Calculated properties

[PET-OMAD-S (machine-learned potential)] tetragonal ordered Hf0.75Zr0.25GeSb (I4mm, #107): average volume per atom = 20.3 Å^3/atom